1. CaMgAg4Se8 [I-4]: GGA-PBEsol (remark: doubtful: the cell and its end members may not have kept one structure) alloy formation enthalpy from the I41/a parent compounds CaAg2Se4 and MgAg2Se4 1.433 meV per atom